Simulation summary

Sc2S (P-3m1, #164) by r²SCAN → largest local moment 0.28 μB, magnetic polarization J 0.00 T, unsigned degree of spin polarisation at E_F 0.00 %, energy of the lowest non-ferromagnetic order relative to the ferromagnetic state -15 meV per magnetic atom
MnAl3 (I4/mmm) by revTPSS → largest local moment 1.86 μB, magnetic polarization J 0.38 T, unsigned degree of spin polarisation at E_F 33 %, energy of the lowest non-ferromagnetic order relative to the ferromagnetic state 14 meV per magnetic atom
La5Si3O13 (P6_3/m, #176) by r2SCAN0 → largest local moment 0.15 μB, magnetic polarization J 0.00 T, energy of the lowest non-ferromagnetic order relative to the ferromagnetic state -2 meV per magnetic atom
HoTi6Sn4 (R-3m) by r2SCAN+rVV10 (remark: 4f moments left out) → largest local moment 0.85 μB, magnetic polarization J 0.34 T, unsigned degree of spin polarisation at E_F 44 %, energy of the lowest non-ferromagnetic order relative to the ferromagnetic state 4 meV per magnetic atom
jacobsite (MnFe2O4) by r2SCAN+U → largest local moment 3.99 μB, magnetic polarization J 0.75 T, energy of the lowest non-ferromagnetic order relative to the ferromagnetic state -170 meV per magnetic atom; vs observed: ordered moment = 4.6 μB (spinel, for Mn, 4.2 K, tetrahedral A site, neutron diffraction), saturation magnetisation = 0.52 T (spinel)
K7P (C2/c, #15) by r²SCAN (remark: the magnetic order is undecided) → largest local moment 0.14 μB, magnetic polarization J 0.02 T, unsigned degree of spin polarisation at E_F 7 %
FeBrCl2 (C2/c, #15) by r2SCAN+U+rVV10 → largest local moment 3.91 μB, magnetic polarization J 0.00 T
Fe5GaAl4 (P4/mmm) by r²SCAN → largest local moment 2.53 μB, magnetic polarization J 0.00 T, unsigned degree of spin polarisation at E_F 0.00 %, energy of the lowest non-ferromagnetic order relative to the ferromagnetic state -119 meV per magnetic atom
TlCuMnS2 (I-4m2, #119) by r²SCAN → largest local moment 3.92 μB, magnetic polarization J 0.00 T, energy of the lowest non-ferromagnetic order relative to the ferromagnetic state -177 meV per magnetic atom
Ti2Co3Sn2 (R3m, #160) by r²SCAN (remark: the magnetic order is undecided) → largest local moment 1.38 μB, magnetic polarization J 0.00 T, unsigned degree of spin polarisation at E_F 0.00 %
EuMoO4 (I41/a) by r2SCAN+U → largest local moment 6.50 μB, magnetic polarization J 0.99 T, unsigned degree of spin polarisation at E_F 100 %, energy of the lowest non-ferromagnetic order relative to the ferromagnetic state 29 meV per magnetic atom
double perovskite Ba2NiWO6 by HSE → largest local moment 1.75 μB, magnetic polarization J 0.00 T, energy of the lowest non-ferromagnetic order relative to the ferromagnetic state -10 meV per magnetic atom; vs observed: ordered moment = 2.3 μB (perovskite, for Ni, neutron diffraction)
Sc7NCl12 (R-3, #148) by r²SCAN → largest local moment 0.30 μB, magnetic polarization J 0.00 T, unsigned degree of spin polarisation at E_F 68 %, energy of the lowest non-ferromagnetic order relative to the ferromagnetic state 19 meV per magnetic atom
Lu2MnS4 thiospinel by r²SCAN → largest local moment 4.28 μB, magnetic polarization J 0.00 T, energy of the lowest non-ferromagnetic order relative to the ferromagnetic state -6 meV per magnetic atom
Ba4MnTiO8 (Cmmm) by r2SCAN+U → largest local moment 2.64 μB, magnetic polarization J 0.00 T, energy of the lowest non-ferromagnetic order relative to the ferromagnetic state -6 meV per magnetic atom
Na4CuO3 (Cc, #9) by r2SCAN+U (remark: the magnetic order is undecided) → largest local moment 0.59 μB, magnetic polarization J 0.10 T, energy of the lowest non-ferromagnetic order relative to the ferromagnetic state 0.0 meV per magnetic atom
Sc3Co2In4 (P-6) by GGA-PBEsol (remark: the magnetic order is undecided) → largest local moment 0.58 μB, magnetic polarization J 0.00 T, unsigned degree of spin polarisation at E_F 0.00 %, energy of the lowest non-ferromagnetic order relative to the ferromagnetic state -1 meV per magnetic atom
Y3U2Ru4 (C2/m, #12) by r²SCAN → largest local moment 1.04 μB, magnetic polarization J 0.00 T, unsigned degree of spin polarisation at E_F 0.00 %, energy of the lowest non-ferromagnetic order relative to the ferromagnetic state -10 meV per magnetic atom
MnFeAl (P63/mmc) by r2SCAN+rVV10 → largest local moment 3.47 μB, magnetic polarization J 1.74 T, unsigned degree of spin polarisation at E_F 34 %, energy of the lowest non-ferromagnetic order relative to the ferromagnetic state 18 meV per magnetic atom
Zn2MnPd2O8 (C2/m, #12) by r²SCAN → largest local moment 2.53 μB, magnetic polarization J 0.00 T, energy of the lowest non-ferromagnetic order relative to the ferromagnetic state -1 meV per magnetic atom
Mg2NiTa2O8 (C2/m, #12) by r²SCAN (remark: the magnetic order is undecided) → largest local moment 1.60 μB, magnetic polarization J 0.16 T, energy of the lowest non-ferromagnetic order relative to the ferromagnetic state 0.0 meV per magnetic atom
CoSn2 (I4/mcm) by r²SCAN → largest local moment 0.59 μB, magnetic polarization J 0.00 T, unsigned degree of spin polarisation at E_F 0.00 %, energy of the lowest non-ferromagnetic order relative to the ferromagnetic state -18 meV per magnetic atom
V4CrOs (P3m1, #156) by r²SCAN (remark: the magnetic order is undecided) → largest local moment 0.32 μB, magnetic polarization J 0.01 T, unsigned degree of spin polarisation at E_F 6 %, energy of the lowest non-ferromagnetic order relative to the ferromagnetic state 0.0 meV per magnetic atom
Ba3MgIr2O9 (P6_3/mmc, #194) by r²SCAN (remark: the magnetic order is undecided) → largest local moment 0.79 μB, magnetic polarization J 0.23 T, unsigned degree of spin polarisation at E_F 99 %
La2FeRhSi2 (P-4m2, #115) by r²SCAN → largest local moment 2.31 μB, magnetic polarization J 0.00 T, unsigned degree of spin polarisation at E_F 0.00 %, energy of the lowest non-ferromagnetic order relative to the ferromagnetic state -21 meV per magnetic atom
ScFe4Ga4Al4 (I4/mmm, #139) by r²SCAN → largest local moment 2.07 μB, magnetic polarization J 0.46 T, unsigned degree of spin polarisation at E_F 31 %, energy of the lowest non-ferromagnetic order relative to the ferromagnetic state 30 meV per magnetic atom
LuCu2O4 (I4_1/a, #88) by r²SCAN → largest local moment 0.57 μB, magnetic polarization J 0.00 T
SrCu3O4 (Pm-3n, #223) by r2SCAN+U → largest local moment 0.58 μB, magnetic polarization J 0.00 T, energy of the lowest non-ferromagnetic order relative to the ferromagnetic state -69 meV per magnetic atom
Ta2Co6B (Fm-3m) by revTPSS → largest local moment 0.21 μB, magnetic polarization J 0.11 T, unsigned degree of spin polarisation at E_F 83 %, energy of the lowest non-ferromagnetic order relative to the ferromagnetic state 4 meV per magnetic atom
GdCuW2O8 (P-1, #2) by r2SCAN+U (remark: the magnetic order is undecided) → largest local moment 6.87 μB, magnetic polarization J 0.54 T, energy of the lowest non-ferromagnetic order relative to the ferromagnetic state 0.0 meV per magnetic atom
Fe5Pd (P4/mmm) by r²SCAN (remark: the magnetic order is undecided) → largest local moment 3.14 μB, magnetic polarization J 2.25 T, unsigned degree of spin polarisation at E_F 61 %, energy of the lowest non-ferromagnetic order relative to the ferromagnetic state 4 meV per magnetic atom
Y5N (R-3m, #166) by r²SCAN → largest local moment 0.19 μB, magnetic polarization J 0.04 T, unsigned degree of spin polarisation at E_F 28 %, energy of the lowest non-ferromagnetic order relative to the ferromagnetic state -39 meV per magnetic atom